r2SCAN predicts that a free-standing 2D crystal of Nb1 Te4 W1 (isotropic in-plane strain of +3%) has an energy difference ΔE with respect to the unstrained lattice of 16.86 meV/atom and an average in-plane stress σ$_{2D}$ (+ tensile, − compressive) of 2.398 N/m.

PET-OMat-S (machine-learned potential) gives Cu1 Ni1 Rh1 (space group I4mm) ((001) biaxial strain, ε$_∥$ = +2%, ε$_⊥$ = 0) an energy difference ΔE with respect to the unstrained lattice of 11.37 meV/atom and an avg. in-plane stress (+ = tension) of 7.028 GPa.

MEAM (force field) gives PdNi3 (space group Cmmm) (-1% uniaxial strain along [001]) an energy difference ΔE with respect to the unstrained lattice of 0.839 meV/atom and a uniaxial stress (tension positive) of -2.260 GPa.

CHGNet 0.3.0 (machine-learned potential) gives O4 Si1 Sn1 (space group Cmmm) (under +1.8% shear between [100] and [001]) an energy difference ΔE with respect to the unstrained lattice of 1.304 meV/atom and a τ of 2.301 GPa.

SevenNet-0 (machine-learned potential) predicts that CuPt-ordered GaAlAs2 (space group R3m) (+3.6% biaxial strain in the (0001) plane) has an energy difference ΔE with respect to the unstrained lattice of 22.03 meV/atom and an avg. in-plane stress (+ = tension) of 3.899 GPa.

MACE-MPA-0 (machine-learned potential) gives Ti6CN5 (space group C2/m) (+2% biaxial strain in the (100) plane, other dimensions held) an energy difference ΔE with respect to the unstrained lattice of 14.72 meV/atom and an avg. in-plane stress (+ = tension) of 11.80 GPa.

PET-OMat-S (machine-learned potential) predicts that B1 zinc monoxide (-1.6% equibiaxial strain in (001)) has an energy difference ΔE with respect to the unstrained lattice of 2.979 meV/atom and an avg. in-plane stress (+ = tension) of -3.059 GPa.

PBEsol gives Ge1 Si3 (space group Fmm2) (ε = -1.5% along [001], all other strain components zero) an energy difference ΔE with respect to the unstrained lattice of 1.907 meV/atom and a uniaxial stress (tension positive) of -1.847 GPa.

rigid-ion Morse (force field) gives Ge1 O6 Si2 (space group C2) (+2% strain applied along the [001] axis) an energy difference ΔE with respect to the unstrained lattice of 1.255 meV/atom and a uniaxial stress (tension positive) of 1.439 GPa.

LDA predicts that S2 Te2 V1 W1 (space group P3m1) ((0001) biaxial strain, ε$_∥$ = +4.5%, ε$_⊥$ = 0) (remark: doubtful: it includes the strain energy of another functional's geometry) has an energy difference ΔE with respect to the unstrained lattice of 62.47 meV/atom.

SevenNet-l3i5 (machine-learned potential) predicts that hexagonal CsMgCl3 (space group P63/mmc) (-3.6% biaxial strain in the (0001) plane, other dimensions held) has an energy difference ΔE with respect to the unstrained lattice of 9.490 meV/atom and an avg. in-plane stress (+ = tension) of -1.567 GPa.

PET-MAD-S 1.6+D3(BJ) (machine-learned potential) gives Mg3 O8 Zn5 (space group Cm) ((100) biaxial strain, ε$_∥$ = -2.25%, ε$_⊥$ = 0) an energy difference ΔE with respect to the unstrained lattice of 12.39 meV/atom and an avg. in-plane stress (+ = tension) of -7.957 GPa.

MEAM (force field) predicts that Co2 Fe2 Ni1 (space group R3m) (-1.5% equibiaxial strain in (0001)) has an energy difference ΔE with respect to the unstrained lattice of 5.885 meV/atom and an avg. in-plane stress (+ = tension) of -5.724 GPa.

r2SCAN gives Cu2InGaO4 (space group C2/m) (+1% uniaxial strain along [001]) an energy difference ΔE with respect to the unstrained lattice of 0.685 meV/atom and a uniaxial stress (tension positive) of 1.794 GPa.

MACE-MPA-0 (machine-learned potential) predicts that C5 Ge1 Si2 (space group Cm) (+2% strain applied along the [100] axis) has an energy difference ΔE with respect to the unstrained lattice of 5.474 meV/atom and a uniaxial stress (tension positive) of 8.928 GPa.

MACE-MPA-0 (machine-learned potential) predicts that Al2 Co2 Ti3 (space group C2/m) (-0.75% equibiaxial strain in (001)) has an energy difference ΔE with respect to the unstrained lattice of 0.893 meV/atom and an avg. in-plane stress (+ = tension) of -1.326 GPa.

MACE-MPA-0+D3(BJ) (machine-learned potential) predicts that LuNbO4 (space group P2/c) (+1.5% biaxial strain in the (001) plane, other dimensions held) has an energy difference ΔE with respect to the unstrained lattice of 5.801 meV/atom and an avg. in-plane stress (+ = tension) of 4.957 GPa.

PET-OMat-S (machine-learned potential) predicts that M'-dysprosium orthotantalate (+2% equibiaxial strain in (010)) has an energy difference ΔE with respect to the unstrained lattice of 9.902 meV/atom and an avg. in-plane stress (+ = tension) of 6.058 GPa.

PBEsol+D3(BJ) gives Mg1 Se2 Zn1 (space group P3m1) ((0001) biaxial strain, ε$_∥$ = +1.6%, ε$_⊥$ = 0) an energy difference ΔE with respect to the unstrained lattice of 4.776 meV/atom and an avg. in-plane stress (+ = tension) of 1.927 GPa.

PBE gives wurtzite InP (space group P63mc) (-0.8% uniaxial strain along [1-100]) an energy difference ΔE with respect to the unstrained lattice of 0.439 meV/atom and a uniaxial stress (tension positive) of -0.660 GPa.

PBE+D3(BJ) gives Al1 Ga3 In2 Sb6 (space group P3m1) (under +3% shear between [1$\bar{1}$00] and [11$\bar{2}$0]) an energy difference ΔE with respect to the unstrained lattice of 2.121 meV/atom and a τ of 0.776 GPa.

PET-MAD-S 1.6+D3(BJ) (machine-learned potential) predicts that phenacite-type trigermanium tetranitride (ε = +1.5% along [1$\bar{1}$00], all other strain components zero) has an energy difference ΔE with respect to the unstrained lattice of 2.539 meV/atom and a uniaxial stress (tension positive) of 4.468 GPa.

MACE-MPA-0 (machine-learned potential) predicts that Mg1 O2 Zn1 (space group R3m) (+1% equibiaxial strain in (0001)) has an energy difference ΔE with respect to the unstrained lattice of 1.835 meV/atom and an avg. in-plane stress (+ = tension) of 2.360 GPa.

PBEsol+D3(BJ) predicts that zinc blende ZnSe (space group F$\bar{4}$3m) (+1% equibiaxial strain in (111)) has an energy difference ΔE with respect to the unstrained lattice of 1.579 meV/atom and an avg. in-plane stress (+ = tension) of 1.143 GPa.